First-principles data

Experimentally, unstrained SiC (33R, R3m) has a band gap of 3.0 eV (4.2 K). Within HSE06 hybrid DFT, 33R-silicon carbide (-2.4% biaxial strain parallel to (10-10)) is found to have a calculated bandgap of 2.73 eV.
Mg7SnO8 in R-3m, rhombohedral was studied in HSE06 hybrid DFT, where its calculated minimum vertical band gap equals 1.290 eV and its direction-averaged hole mass m_h (harmonic mean) equals 0.952 m_e.
Within DFT (PBEsol), LiAlS2 (lithium aluminum disulfide) in I-42d, tetragonal is found to have a CBM effective mass of 0.43 m_e.
Zr2HfS2Se4 in P3m1, trigonal (-0.75% biaxial strain parallel to (0001)) was studied in rev-vdW-DF2, where its median ħω of optical transitions equals 2.356 eV, its elastic strain energy equals 1.311 meV/atom and its mean in-plane stress (negative in compression) equals -1.094 GPa.
C5H8O3S2 in P21/c, monoclinic (at 2 GPa) was studied in HSE06+D3, where its calculated minimum vertical band gap equals 4.087 eV.
SrAu2GeO4 in I222 was studied in SevenNet-l3i5 (machine-learned potential), where its lowest zone-center optical phonon frequency (negative if imaginary) equals 15.63 1/cm.
Ti3Cr5 in Cmmm, orthorhombic was studied in PET-OMat-S (machine-learned potential), where its bulk elastic modulus equals 105 GPa.
Within r2SCAN meta-GGA, SnTaO3 in C2, monoclinic (-0.8% biaxial strain parallel to (100)) is found to have a maximum first-shell bond length around tantalum of 2.019 angstrom and an ε_⊥ (normal to the (100) plane) of 0.632 %.